monoclinic HfO2 (P21/c), pair made of niobium substituting for hafnium and nitrogen substituting for oxygen, charge -1, spin 1/2, on the O site with 4 Hf at a mean 2.20 Å, about C1 symmetry, nucleus: O with 2 Hf at 2.01 to 2.14 Å and 1 Nb at 2.05 Å, 2.05 Å from the atom with the most spin by DD-PBE0 on HSE06 geometries (remark: the sign means little, as η is near 1) -> quadrupole coupling eQVzz/h of ¹⁷O -1.61 MHz